First-principles data

* Sn₄SiGe₃ (P3m1): GGA-PBEsol lowest optical phonon at the zone centre (negative if imaginary) 35.96 cm⁻¹
* Ga₂Nb₃ (P4/mbm): r²SCAN lowest optical phonon at the zone centre (negative if imaginary) 105.4 cm⁻¹
* Ba₅Sb₄O₁₅ (P3̄m1): r²SCAN lowest optical phonon at the zone centre (negative if imaginary) 58.84 cm⁻¹
* Mo₇V (P4/mmm): HSE lowest optical phonon at the zone centre (negative if imaginary) 156.7 cm⁻¹
* YCuSrS₃ (Cmcm): MACE-MPA-0 (machine-learned potential) lowest optical phonon at the zone centre (negative if imaginary) 56.22 cm⁻¹
* In₂Pd₃ (I4/mmm), in the unit cell of Pd₃Al₂: PET-OMat-S (machine-learned potential) lowest optical phonon at the zone centre (negative if imaginary) 123.6 cm⁻¹
* GaInO₃ (Cmc2₁), +0.75% [100] uniaxial strain: rVV10 lowest optical phonon at the zone centre (negative if imaginary) 70.93 cm⁻¹
* BaLu2O4 (Fd-3m): PET-OMat-S (machine-learned potential) lowest optical phonon at the zone centre (negative if imaginary) 73.11 cm⁻¹
* Al₃Ga₂N₅ (R3m): PET-OMat-S+D3(BJ) (machine-learned potential) lowest optical phonon at the zone centre (negative if imaginary) 108.4 cm⁻¹, mean lattice thermal conductivity at 300 K 118.8 W/(m K), lattice thermal conductivity across the c axis at 300 K 148.7 W/(m K), lattice thermal conductivity along the c axis at 300 K 59.00 W/(m K), mean lattice thermal conductivity at 300 K with a single isotope of each element 128.1 W/(m K)
* WAlInO₆ (P3̄1c), +3% (0001) biaxial strain: r²SCAN lowest optical phonon at the zone centre (negative if imaginary) 101.7 cm⁻¹, mean electronic relative permittivity 4.736, long-wavelength refractive index (mean over directions) 2.176, birefringence (extraordinary less ordinary index) -0.153
* MnGaSi (I4/mmm), -1% biaxial strain in the (001) plane: r²SCAN lowest optical phonon at the zone centre (negative if imaginary) 93.36 cm⁻¹
* AlB₃N₃Sb (R3m), in the unit cell of AlB₃N₃As: MACE-MPA-0 (machine-learned potential) lowest optical phonon at the zone centre (negative if imaginary) 99.73 cm⁻¹